{"formula": "orthorhombic GeSnO4", "sg": "Cmmm, #65", "case": "(010) surface plane, 10.0 Å film", "xc": "PBE", "surface energy γ [J/m^2]": 1.01}
{"formula": "tetragonal CsRbCl2", "sg": "P4/mmm, #123", "case": "(110) surface plane, 13.5 Å film", "xc": "PBEsol", "surface energy γ [J/m^2]": 0.09}
{"formula": "RhNiAl2", "sg": "P4/mmm", "case": "(110) surface, 6.2 Å film", "xc": "PBEsol", "surface energy γ [J/m^2]": 1.88}
{"formula": "zinc-blende CdS", "sg": "F-43m", "case": "(110) surface, 12.4 Å film", "xc": "PBE", "remark": "doubtful: it includes the strain energy of another functional's geometry", "surface energy γ [J/m^2]": 0.35}
{"formula": "TiO2", "sg": "Pnma", "case": "(001) surface, 4.5 Å film", "xc": "CHGNet 0.3.0 (machine-learned potential)", "surface energy γ [J/m^2]": 0.73, "lab value": "TiO2 (rutile, P42/mnm): mean surface energy 2.2 J/m² (calorimetry)"}
{"formula": "orthorhombic TiVSi4", "sg": "Amm2, #38", "case": "(010) surface plane, 5.2 Å film", "xc": "optB88-vdW", "remark": "doubtful: it includes the strain energy of another functional's geometry", "surface energy γ [J/m^2]": 1.95}
{"formula": "tetragonal IrGa3", "sg": "P42/mnm, #136", "case": "(100) surface plane, 6.5 Å film", "xc": "r2SCAN", "remark": "doubtful: it includes the strain energy of another functional's geometry", "surface energy γ [J/m^2]": 1.59}
{"formula": "CsCl-type MgLa", "case": "(110) surface plane, 16.8 Å film", "xc": "PBE", "surface energy γ [J/m^2]": 0.80}
{"formula": "orthorhombic YSc2In2N5", "sg": "Imm2, #44", "case": "(010) surface plane, 6.9 Å film", "xc": "PW91", "remark": "doubtful: it includes the strain energy of another functional's geometry", "surface energy γ [J/m^2]": 0.85}
{"formula": "monoclinic hafnium titanate (HfTiO4)", "sg": "P21/m, #11", "case": "(010) surface plane, 3.6 Å film", "xc": "MACE-MPA-0 (machine-learned potential)", "surface energy γ [J/m^2]": 0.42}
{"formula": "In2CO", "sg": "R3m", "case": "(11-20) surface, 7.4 Å film", "xc": "r²SCAN+D3(BJ)-ATM", "remark": "doubtful: it includes the strain energy of another functional's geometry", "surface energy γ [J/m^2]": 1.12}
{"formula": "trigonal In3P2Sb", "sg": "P3m1, #156", "case": "(11-20) surface plane, 4.3 Å film", "xc": "PBEsol", "surface energy γ [J/m^2]": 0.43}
{"formula": "tetragonal ZrTiN2", "sg": "P4/mmm, #123", "case": "(110) surface plane, 8.9 Å film", "xc": "PBEsol", "remark": "doubtful: it includes the strain energy of another functional's geometry", "surface energy γ [J/m^2]": 1.50}
{"formula": "ferroelectric LiNbO3", "sg": "R3c", "case": "(11-20) surface, 5.1 Å film", "xc": "PBE", "remark": "doubtful: it includes the strain energy of another functional's geometry", "surface energy γ [J/m^2]": 0.76}
{"formula": "marcasite iron ditelluride", "sg": "Pnnm, #58", "case": "(001) surface plane, 11.5 Å film", "xc": "RPBE", "remark": "doubtful: it includes the strain energy of another functional's geometry", "surface energy γ [J/m^2]": 1.03}
{"formula": "orthorhombic ZrTiSi2", "sg": "Pmn21, #31", "case": "(100) surface plane, 5.6 Å film", "xc": "WC", "remark": "doubtful: it includes the strain energy of another functional's geometry", "surface energy γ [J/m^2]": 2.09}
{"formula": "monoclinic HfSnO4", "sg": "P21/m, #11", "case": "(010) surface plane, 5.2 Å film", "xc": "PBEsol", "surface energy γ [J/m^2]": 1.71}
{"formula": "monoclinic AlCu", "sg": "C2/m, #12", "case": "(001) surface plane, 21.6 Å film", "xc": "LDA", "remark": "doubtful: it includes the strain energy of another functional's geometry", "surface energy γ [J/m^2]": 1.24}
{"formula": "TiNbSi4", "sg": "Amm2", "case": "(010) surface, 5.3 Å film", "xc": "PBE", "surface energy γ [J/m^2]": 1.93}
{"formula": "orthorhombic Ta2AsP", "sg": "Imm2, #44", "case": "(100) surface plane, 6.8 Å film", "xc": "PET-OMat-S (machine-learned potential)", "surface energy γ [J/m^2]": 2.30}
{"formula": "orthorhombic ZrPtSi2", "sg": "Pmn21, #31", "case": "(100) surface plane, 8.1 Å film", "xc": "PBEsol", "surface energy γ [J/m^2]": 1.38}
{"formula": "ZrO2", "sg": "Pca21", "case": "(100) surface, 7.9 Å film", "xc": "rigid-ion Morse (force field)", "remark": "doubtful: the cells may differ in a second way, such as a distortion that only some of them made, so their differences needn't come from the stated change", "surface energy γ [J/m^2]": 2.11, "lab value": "ZrO2 (amorphous): mean surface energy 0.7 J/m² (surface enthalpy, derived from calorimetric data)"}
{"formula": "trigonal InGa2P3", "sg": "P3m1, #156", "case": "(11-20) surface plane, 5.9 Å film", "xc": "PBEsol", "surface energy γ [J/m^2]": 0.80}
{"formula": "V2CB", "sg": "P4/mmm", "case": "(110) surface, 8.4 Å film", "xc": "PBE", "surface energy γ [J/m^2]": 1.45}
{"formula": "cadmium telluride (CdTe)", "case": "(110) surface plane, 13.6 Å film", "xc": "PBE", "surface energy γ [J/m^2]": 0.20}
{"formula": "Pb4TeSSe2", "sg": "I4/mmm", "case": "(100) surface, 9.2 Å film", "xc": "PBEsol", "surface energy γ [J/m^2]": 0.27}
{"formula": "hexagonal iron monoantimonide (FeSb)", "sg": "P63/mmc, #194", "case": "(10-10) surface plane, 13.7 Å film", "xc": "PBE", "remark": "doubtful: it includes the strain energy of another functional's geometry", "surface energy γ [J/m^2]": 1.14}
{"formula": "hcp manganese", "case": "(0001) surface plane, 8.0 Å film", "xc": "r2SCAN", "remark": "doubtful: it includes the strain energy of another functional's geometry", "surface energy γ [J/m^2]": 2.74}
{"formula": "rhombohedral silver (Ag)", "sg": "R-3m, #166", "case": "(0001) surface plane, 4.7 Å film", "xc": "PBE+D3", "remark": "doubtful: it includes the strain energy of another functional's geometry", "surface energy γ [J/m^2]": 1.28, "lab value": "Ag (Fm-3m): mean surface energy 1.14 J/m² (crystal-vapor)"}
{"formula": "rhombohedral Fe3Ni2", "sg": "R-3m, #166", "case": "(10-11) surface plane, 9.9 Å film", "xc": "PBEsol", "surface energy γ [J/m^2]": 2.70}
{"formula": "rhombohedral Cd5S2SeTe2", "sg": "R3m, #160", "case": "(11-20) surface plane, 4.3 Å film", "xc": "PET-MAD-S 1.6 (machine-learned potential)", "surface energy γ [J/m^2]": 0.26}
{"formula": "tetragonal PtSi4", "sg": "P4/nbm, #125", "case": "(101) surface plane, 3.6 Å film", "xc": "PET-OMat-S (machine-learned potential)", "surface energy γ [J/m^2]": 0.80}